Calculated properties

- Fe₂NiW (P4/mmm): PBEsol mixing enthalpy with respect to Pm3̄m Fe₃W and Pm3̄m Ni₃W -75.27 meV per atom
- Ta₈Pt(001) surface (Fmmm), slab thickness = 6.8 Å: r2SCAN average DOS within approximately ±0.2 eV of the Fermi level 1.367 states/eV per atom
- Na₁₀LiCuAs₄ (P2/m): r2SCAN (remark: doubtful: it includes the strain energy of another functional's geometry) mixing enthalpy with respect to R3̄m Na₅CuAs₂ and R3̄m Na₅LiAs₂ 1.879 meV per atom
- RbTlS (P3m1), selenium on the sulfur site, substituted fraction x = 1/9: HSE06 ΔE_sub -0.11 eV